Within r2SCAN+rVV10, tetragonal (P42/nmc) ZrO2 with V on 6.25% of the cation sites and N on 3.12% of the anion sites (stress-free, one quasi-random Zr30V2O62N2 cell) (remark: this method missed its lab check) is found to have a relative energy (polar Pca2_1 phase = 0) of 2.7 meV per formula unit. The reaction B-O + HBr → B-Br + H-O of one molecule with one B-O bond in BPSG dielectric containing three boron and two phosphorus atoms per 14 silicon atoms (represented by Si28B6P4O75) (one scissile bond (1.38 Å, chosen for a low TS), attacked B center bound to 3 O, leaving-group O to 1 B and 1 Si at 127° to the scissile bond) was studied in r2SCAN on r2SCAN+rVV10 geometries (remark: the same calculation in r2SCAN+rVV10 missed its lab check on reaction energies; the glass is a bond-switching model), where its reaction energy relative to the gas-phase molecule and the pristine glass (negative = exothermic) equals 0.36 eV. Na on Al's site in wurtzite AlN [P63mc] (net spin 1 μB at charge -1 and 0 μB at charge -2) was studied in DD-r2SCAN (remark: from an extrapolated curve; such barriers missed their lab check, and real ones can be far lower), where its hole capture barrier E_b (classical, CCD, initial charge state q = -2) equals 1.07 eV. a 5-layer stack of H-MoTe2 in AbA BcB CaC AbA CaC stacking (sites labeled bottom to top, uppercase for anions and lowercase for cations) was studied in DFT-LDA (remark: not checked against measurements), where its vertical distance between the adjacent surface atomic planes of layers 1 and 2, counted from the bottom equals 3.330 angstrom, its vertical distance between the adjacent surface atomic planes of layers 2 and 3, counted from the bottom equals 3.339 angstrom, its vertical distance between the adjacent surface atomic planes of layers 3 and 4, counted from the bottom equals 3.339 angstrom and its vertical distance between the adjacent surface atomic planes of layers 4 and 5, counted from the bottom equals 3.330 angstrom. the gas-phase ion-pair formation e⁻ + GeCl3(NHMe) → GeCl2(NHMe)⁺ + Cl⁻ + e⁻ was studied in CCSD(T)//ωB97X-D3(BJ) (remark: not checked against measurements), where its thermodynamic threshold (T = 0 K) equals 7.78 eV. Within rev-vdW-DF2//r2SCAN+rVV10, the reaction SiCl3* → SiCl2* + Cl* (further dissociation; following Si2Cl6 → SiCl3* + SiCl3*; the grafted Si is bonded to one O of the surface; SiCl3 = trichlorosilyl) on bare ZrO2(-111) slab of the monoclinic polymorph (lateral cell area of 1.33 nm²) (remark: not checked against measurements) is found to have a reaction energy ΔE of -0.07 eV and a reaction energy for forming the product at the most favourable site found of -0.26 eV. Within DFT (PBEsol), a cluster of 2 Pt atoms on the bare InP(110) surface (lowest-energy isomer located, incl. any surface reaction) (remark: the same calculation in r2SCAN+rVV10 missed its lab check; an atom lies within the surface; may include a change of the surface itself; it reacts with the surface, and a lower structure may well be missing) is found to have a cluster binding energy per atom vs. separated adatoms on the surface (positive = bound) of 0.05 eV. a cluster of 4 Fe atoms on the bare GaAs(110) surface (best structure from the search, no reaction with the substrate) was studied in rev-vdW-DF2 (remark: the same calculation in r2SCAN+rVV10 missed its lab check; an atom lies within the surface; rests on an intact structure that is metastable against reacting with the surface; a cluster reacted with the surface in this method; its magnetic state differs between methods; the flat form isn't level), where its cluster binding energy per atom vs. separated adatoms on the surface (positive = bound) equals 0.66 eV, its ΔE for detaching one adatom to infinite separation on the surface equals 1.25 eV, its E_form per atom (vs. bulk metal) equals 1.47 eV, its average binding energy per atom of the supported cluster, free-atom reference (positive = bound) equals 3.56 eV and its ΔE of fission into supported clusters of size 2 and 2 equals 1.12 eV. Interstitial H (charge -1; 0.3 Å into the Si from the interface; nearest its centre are H at 0.0 Å, Si at 1.6 Å and O at 2.3 Å) in a stack of SiO2 on Si(110) was studied in PBEsol on HSE06 geometries (remark: atoms' shifts narrowly missed their lab check; one small model of the interface), where its initial-state Si 2p BE with the defect minus that without it, for one atom 1.6 Å from the defect center equals -0.76 eV, its initial-state O 1s BE with the defect minus that without it, for one atom 2.3 Å from the defect center equals -0.87 eV, its initial-state O 1s BE with the defect minus that without it, for one atom 2.7 Å from the defect center equals -0.35 eV, its initial-state Si 2p BE with the defect minus that without it, for one atom 2.7 Å from the defect center equals -0.57 eV, its average initial-state Si 2p BE shift due to the defect for 2 atoms 2.8 Å from its center equals -0.55 eV and its average initial-state Si 2p BE shift due to the defect for 2 atoms 2.9 Å from its center equals -0.36 eV. An O atom (neighbours Ga at 1.88 Å (which has 5 O), Zn at 1.91 Å (4 O), Ga at 2.01 Å (5 O)) in amorphous Ga-Zn oxide (Ga:Zn = 5:1) (defect-free, quenched sample 3, 1 eV broadening, energy scale calibrated to ZnO's measured peak) was studied in r2SCAN with half a core hole (remark: not checked against measurements; a learned potential made the glass), where its O K-edge XAS peak cross-section (1st of 2 peaks) equals 0.95 Mb and its peak absorption cross section at the oxygen K edge (2nd peak out of 2) equals 1.12 Mb. Within transition-state theory on r2SCAN+rVV10, one adsorbed Os atom on an Rh(100) substrate (remark: this method missed its lab check on barriers; the program warned about an electronic state) is found to have a per-path rate constant for hopping in the lowest-barrier direction at 25 °C of 1.3e-11 s⁻¹, a per-path rate constant for hopping in the lowest-barrier direction at 100 °C of 6.1e-07 s⁻¹, a per-path rate constant for hopping in the lowest-barrier direction at 250 °C of 0.13 s⁻¹ and a per-path rate constant for hopping in the lowest-barrier direction at 400 °C of 120 s⁻¹. A Zn atom (bonded to 4 O; 3.77 Å from the defect) at an O vacancy holding one H (charge -1; as H on metal; the missing O was bonded to 1 In, 1 Ga and 2 Zn; nearest metals Ga at 1.7 Å, Zn at 1.9 Å, Zn at 1.9 Å, In at 2.6 Å and Ga at 3.2 Å) in non-crystalline In–Ga–Zn oxide with [In]:[Ga]:[Zn] = 4:2:3 was studied in LAK on r2SCAN geometries (remark: such values missed their lab check; a learned potential made the glass; metals trap two of the electrons, and in HSE06 such forms are almost never as stable as charge +1), where its ⁶⁷Zn NQCC (C_Q) equals -19.4 MHz. Within RPBE on rescaled r2SCAN geometries, a free-standing 0.45 nm diameter [110] nanowire of ScAl [Pm-3m] (4 atoms per repeat, as Al2Sc2) (remark: functionals differ widely on its moments) is found to have a smeared DOS at E_F (Fermi level inside the gap) of 0.0551 states/(eV atom). An O atom (bonded to 1 Ga and 2 Zn; 3.58 Å from the defect) at an O vacancy (charge +2; the missing O was bonded to 2 Ga and 2 Zn; nearest metals Ga at 1.9 Å, Zn at 2.2 Å, Zn at 2.3 Å, Ga at 3.3 Å and Zn at 3.6 Å) in amorphous gallium zinc oxide with an atomic Ga:Zn ratio of 1:1 was studied in r2SCAN meta-GGA (remark: such values missed their lab check; a learned potential made the glass; includes a lasting rearrangement of the glass), where its ¹⁷O quadrupole coupling constant (C_Q) equals 4.61 MHz and its EFG asymmetry parameter η equals 0.63. Ir(Me-amd)(CO)2* -> Ir(CH3NC(CH3)NCH2)(CO)2* + H* on Ir(111) with 5.0×10¹⁴ C2H5 cm⁻² preadsorbed (1.61 nm² cell, Me-amd: N,N'-dimethylacetamidinate) was studied in harmonic transition-state theory on RPBE//rev-vdW-DF2 (remark: may be too fast, as any rise to the separated fragments isn't counted), where its log10(reaction probability per collision from the gas) at 300 °C, site blocking by the layer ignored equals -33.6. Bi at the Σ9 (114)[1-10] symmetric tilt grain boundary in bcc Mo (one solute atom per 0.84 nm²) was studied in DFT (PBEsol) (remark: only its sign in r2SCAN was checked against measurements), where its Rice-Wang change in cleavage work per impurity atom (negative when embrittling), impurity at its minimum-energy site on either cleaved surface equals -2.76 eV. A surface Si atom (bonded to O and 2 C, and to O of the adsorbate; 1.7 Å below the adsorbate-free surface's top heavy atom) beside reacted butanal (turned into C5H11O (with CH3 from the slab, on Si)) on amorphous SiO2 bearing 2.1 trimethylsiloxy (OSiMe3) groups and 2.1 OH per nm² (adsorbed at a surface density of 0.69 × 10¹⁴ per cm²) was studied in HSE06 ΔSCF on r2SCAN+rVV10 geometries (remark: its lab check passed, but had no case like this; one small patch, and a learned potential made the glass; the surface is metastable, as it has a lower form; other products may be lower), where its binding energy E_b of the silicon 2p3/2 level with respect to the vacuum level of the surface without adsorbates (calibrated to one measured line) equals 106.21 eV and its XPS chemical shift of Si 2p3/2 from the substrate component equals -2.21 eV. A Ga atom (bonded to 5 O; to 4 O without the defect; 3.84 Å from the defect) at an O vacancy with one H 3.5 Å away (charge -1; as H on metal; the missing O was bonded to 1 In and 2 Ga; the metals nearest to the vacant site are In at 1.5 Å, Ga at 1.7 Å, In at 2.6 Å, Ga at 2.9 Å and Ga at 3.2 Å) in non-crystalline In–Ga–Zn oxide with [In]:[Ga]:[Zn] = 1:2:1 was studied in HSE06 on r2SCAN geometries (remark: such values missed their lab check; a learned potential made the glass; metals trap two of the electrons, and in HSE06 such forms are almost never as stable as charge +1; the sign means little, as η is near 1), where its gallium-71 quadrupolar coupling C_Q equals -11.9 MHz. Within HSE06 hybrid DFT, Na on Sr's site next to Sc on Ti's site in tetragonal SrTiO3 [I4/mcm] (charge -1, spin 1/2, about C1 symmetry, nucleus: Sc with 6 O at 2.03 to 2.09 Å, part of the defect, 4.32 Å from the atom with the most spin) (remark: this charge is never the stable one; some of the distortion may be the host's own) is found to have an atomic spin population (Voronoi partitioning) of 0.000 electrons, a PAW-sphere p spin population of the atom of 0.001 electrons and an integrated d spin density inside the atomic PAW sphere of -0.001 electrons. An O atom (bonded to 1 In and 2 Ga; 2.85 Å from the defect) at an O vacancy (charge 0; the missing O was bonded to 1 In and 2 Ga; nearest metals In at 1.7 Å, Ga at 1.8 Å, Ga at 2.8 Å, Ga at 3.1 Å and In at 3.3 Å) in amorphous indium gallium oxide with an atomic In:Ga ratio of 1:2 was studied in HSE06 on r2SCAN geometries (remark: such values missed their lab check; a learned potential made the glass; includes a lasting rearrangement of the glass), where its ¹⁷O quadrupole coupling constant (C_Q) equals 5.45 MHz. An O atom (bonded to 2 In and 1 Ga; 2.84 Å from the defect) at an O vacancy with one H 2.1 Å away (charge -1; as H on metal; the missing O was bonded to 2 In and 1 Ga; the metals nearest to the vacant site are Ga at 1.5 Å, In at 1.7 Å, In at 2.3 Å, Ga at 3.8 Å and In at 3.9 Å) in non-crystalline In–Ga–Zn oxide with [In]:[Ga]:[Zn] = 2:1:1 was studied in LAK on r2SCAN geometries (remark: such values missed their lab check; a learned potential made the glass; metals trap two of the electrons, and in HSE06 such forms are almost never as stable as charge +1), where its ¹⁷O quadrupole coupling constant (C_Q) equals 5.22 MHz. The Mg-Ta pair (Mg_Hf–Ta_Hf) in monoclinic hafnium dioxide (charge -2, spin 1/2, about C1 symmetry, nucleus: Ta with 7 O at 1.98 to 2.25 Å, part of the defect and with the most spin) was studied in DD-PBE0 on HSE06 geometries, where its atomic spin population (Voronoi partitioning) equals 0.662 electrons. Within transition-state theory with Eckart tunneling on ωB97M-V//ωB97X-D3(BJ), the gas-phase protolysis Ti(N(CH3)2)3Cp + HI → Ti(N(CH3)2)3I + CpH (remark: this method missed its lab check on rates; a far lower saddle may exist) is found to have a log10 of the high-pressure-limit rate constant (cm³ molecule⁻¹ s⁻¹) at 100 °C of -28.5, a log10 of the high-pressure-limit rate constant (cm³ molecule⁻¹ s⁻¹) at 200 °C of -25.5, a log10 of the high-pressure-limit rate constant (cm³ molecule⁻¹ s⁻¹) at 300 °C of -23.5 and a log10 of the high-pressure-limit rate constant (cm³ molecule⁻¹ s⁻¹) at 400 °C of -22.0. Within r2SCAN meta-GGA, an In atom (bonded to 6 O; to 5 O without the defect; 3.51 Å from the defect) at interstitial H (charge -1; as H on metal; nearest metals Zn at 1.7 Å, In at 1.9 Å, In at 2.7 Å, In at 3.1 Å and In at 3.2 Å) in amorphous indium zinc oxide with an atomic In:Zn ratio of 2:1 (remark: not checked against measurements; a learned potential made the glass; usually not the lowest form at this charge; without the cell's charged background, about 0.2 eV higher per unit of positive charge; with the core hole its sign may differ) is found to have an initial-state In 1s core-level binding energy shift relative to the In average in the defect-free film of -0.13 eV and an initial-state In 1s core-level binding energy shift relative to the same atom in the defect-free structure of -0.28 eV. Within r2SCAN meta-GGA, near-interface C interstitial in the nitrided SiO2/4H-SiC(11-20) stack (0.9 Å into the 4H-SiC from interface 2, bonded to 1 O at charge +2, bonded to 1 N + 3 Si at charge -2) (remark: one site in one model; the same calculation in HSE06 missed its lab check) is found to have a defect level (+1/0) above E_V of 4H-SiC of 0.70 eV and a defect level (0/-1) above E_V of 4H-SiC of 2.38 eV. Within r2SCAN+rVV10 on rescaled rev-vdW-DF2 geometries, the outward O diffusion step at the NiAl(110) surface terminated by Al and Ni (O_sub → O_ads between lowest-energy sites, starting depth ≤ 2.15 Å, weakest-bound of 4 adatoms per cell (5.7 nm⁻²), the rest coadsorbed) (remark: not checked against measurements; the saddle leads to a state with another adatom moved; not the effective barrier, as the route passes a lower minimum that would trap the atom) is found to have an E_TS − E_IS without zero-point energy of 0.47 eV. gaseous Ti(MeCp)H3 (name: trihydrido(methylcyclopentadienyl)titanium) was studied in binary-encounter-Bethe (BEB) theory on Hartree-Fock orbitals with an ωB97M-V threshold (remark: not checked against measurements), where its Maxwellian electron-impact ionization rate coefficient at T_e = 2 eV equals 4.8e-16 m³/s, its Maxwellian electron-impact ionization rate coefficient at T_e = 3 eV equals 3.8e-15 m³/s, its Maxwellian electron-impact ionization rate coefficient at T_e = 5 eV equals 2.4e-14 m³/s and its Maxwellian electron-impact ionization rate coefficient at T_e = 10 eV equals 1.2e-13 m³/s. Within r2SCAN-D4//ωB97X-D3(BJ), an intermediate minimum on the potential energy surface for the gas-phase ligand exchange RhHF5 + SiH4 → RhH2F4 + SiH3F (quartet, whose only reacting bonds are the old Rh-F and the new Si-F) (remark: not checked against measurements; a species has a lower, rearranged form) is found to have an enthalpy change from the free reactants at 298 K of -149.6 kJ/mol. An In atom (neighbours O at 2.07, 2.09, 2.16, 2.23, 2.37 and 2.55 Å; nearest metal Ga at 3.20 Å; 3.06 Å from the defect) at interstitial H (charge +1; as a hydroxyl; nearest metals In at 2.5 Å, In at 2.5 Å, In at 2.8 Å, In at 3.0 Å and In at 3.1 Å) in amorphous indium gallium oxide with an atomic In:Ga ratio of 2:1 was studied in r2SCAN meta-GGA (remark: not checked against measurements; a learned potential made the glass; without the cell's charged background, about 0.2 eV higher per unit of positive charge; with the core hole its sign may differ), where its initial-state In 1s core-level binding energy shift relative to the In average in the defect-free film equals 0.39 eV and its initial-state In 1s core-level binding energy shift relative to the same atom in the defect-free structure equals 0.42 eV. Within r2SCAN on HSE06 geometries, a Be substitutional on Ga (Be_Ga) in gallium(III) nitride (GaN) (charge 0, spin 1/2, about C3v symmetry, nucleus: Ga with 4 N at 1.93 to 1.95 Å, 1.94 Å from the atom with the most spin, mean of 3 alike) is found to have a nuclear quadrupole coupling constant (NQCC) of gallium-69 of 13.3 MHz and an atomic spin population (Voronoi partitioning) of -0.006 electrons. Within rev-vdW-DF2, Ti(N(CH3)2)2Cl2 adsorbed on Si-terminated C54-TiSi2(111) precovered with 13.9 H per nm² (lateral cell area: 1.36 nm²) (remark: this method missed its lab check on clean surfaces; the surface itself rearranges; may include a further rebuilding of the surface; it binds differently on the clean surface) is found to have a shift in adsorption energy vs. the clean surface (positive if weaker) of 1.07 eV. The ligand transfer F* + Sn(acac)2 → acac* + SnF(acac), which hands acac to a top Y atom (originally bonded to 8 F) on YF3(010) (1.66 nm² cell) was studied in transition-state theory on ωB97M-V//r2SCAN+rVV10 (remark: r2SCAN+rVV10 missed its lab check on barriers; a lower path may exist; the products lie above the transition state), where its decadic logarithm of the reaction rate constant in s⁻¹ for an intermediate passing over the barrier at 150 °C equals 6.7, its decadic logarithm of the reaction rate constant in s⁻¹ for an intermediate passing over the barrier at 250 °C equals 7.8 and its decadic logarithm of the reaction rate constant in s⁻¹ for an intermediate passing over the barrier at 350 °C equals 8.6.